Calculated properties

With r2SCAN with a full core hole, we obtain for the O atom (of those within 4 Å) whose 1s level changes most at an O vacancy (charge +2) in InGaZnO₄ with an amorphous structure (remark: such values missed their lab check; a learned potential made the glass; some sites include a lasting rearrangement of the glass) a shift of the centroid of the O K-edge absorption (relative to the same atom without the defect, mean over the 6 sites where it's bonded to 1 In and 2 Ga) of -0.04 eV, a shift of the centroid of the O K-edge absorption (relative to the same atom without the defect, mean over the 6 sites where it's bonded to 1 In, 1 Ga and 1 Zn) of -0.04 eV, a shift of the centroid of the O K-edge absorption (relative to the same atom without the defect, mean over the 9 sites where it's bonded to 1 In, 1 Ga and 2 Zn) of -0.15 eV and a shift of the centroid of the O K-edge absorption (relative to the same atom without the defect, mean over the 3 sites where it's bonded to 1 In and 2 Zn) of -0.23 eV.
With r2SCAN with half a core hole, we obtain for the O atom (of those within 4 Å) whose 1s level changes most at an O vacancy (charge +2) in In₂O₃ with an amorphous structure (remark: such values missed their lab check; a learned potential made the glass; some sites aren't minima in HSE06; some sites include a lasting rearrangement of the glass) a shift of the centroid of the O K-edge absorption (relative to the same atom without the defect, mean over 16 sites) of -0.17 eV, a shift of the centroid of the O K-edge absorption (relative to the same atom without the defect, lowest of 16 sites) of -0.71 eV, a shift of the centroid of the O K-edge absorption (relative to the same atom without the defect, highest of 16 sites) of 0.26 eV, a scatter (1σ) of the shift of the centroid of the O K-edge absorption (over 16 sites) of 0.29 eV, a shift of the centroid of the O K-edge absorption (relative to the same atom without the defect, mean over the 9 sites where it's bonded to 3 In) of -0.14 eV and a shift of the centroid of the O K-edge absorption (relative to the same atom without the defect, mean over the 7 sites where it's bonded to 4 In) of -0.22 eV.